First-principles data

Within SevenNet-0 (machine-learned potential), CoGe₂Al₆ (P-62m) (remark: without LO-TO splitting) is found to have a top zone-centre optical mode of 293 cm-1. Within PET-MAD-S 1.6 (machine-learned potential), MoNi (Pmma) (remark: without LO-TO splitting) is found to have a top zone-centre optical mode of 261 cm-1. Within DFT-PBEsol, BaSr3O4 (Pm-3m) (+2% biaxial strain in the (001) plane) (remark: without LO-TO splitting) is found to have a top zone-centre optical mode of 305 cm-1. Y₂SH₄ (R-3m) was studied in DFT-PBEsol (remark: without LO-TO splitting), where its top zone-centre optical mode equals 1267 cm-1. Within DFT-PBEsol, Cs₄KCuO₂Te (P4/mmm) (remark: without LO-TO splitting) is found to have a top zone-centre optical mode of 605 cm-1. Nb₂MoCo (P4/mmm) (uniaxial strain ∥ [001]: +3.6%, transverse dimensions constant) was studied in DFT-PBEsol (remark: without LO-TO splitting), where its top zone-centre optical mode equals 231 cm-1. Within DFT-PBEsol, Rb4AuCl3 (Cmmm) (remark: without LO-TO splitting) is found to have a top zone-centre optical mode of 131 cm-1. LiAgGa₂Se₄ (I-42m) (same cell size and shape as LiAgGa₂S₄) was studied in DFT-PBEsol (remark: without LO-TO splitting), where its top zone-centre optical mode equals 536 cm-1.